Calculations on the (101) surface of CoIn2 in I4/mcm (6.3 Å film) with DFT (PBEsol) (remark: doubtful: the cells may differ in a second way, such as a distortion that only some of them made, so their differences needn't come from the stated change) yield a total magnetic moment per atom of 0.04 μB per atom. With optB86b-vdW, we obtain for Co₆PdMn in P6̄m2 a total magnetic moment per atom of 1.68 μB per atom. With r2SCAN meta-GGA, we obtain for Ga₅Co₂Hf(100) surface in I4/mmm (3.9-Å-thick slab) a total magnetic moment per atom of 0.34 μB per atom. Calculations on Cu₃Ni₂Co₂(0001) surface in R3̄m (14.3-Å-thick slab) with DFT (PBEsol) yield a total magnetic moment per atom of 0.68 μB per atom.